First-principles data

We ran HSE06 on a Br atom occupying a Se lattice site in GeAsSe [Pnna] and found that its distance from the Br atom to its nearest neighbour, Ge (charge +1) is 2.45 Å, its displacement of the Br atom from the lattice site (charge +1) is 0.15 Å, its distance from the Br atom to its nearest neighbour, Ge (charge -1) is 2.34 Å and its displacement of the Br atom from the lattice site (charge -1) is 0.13 Å.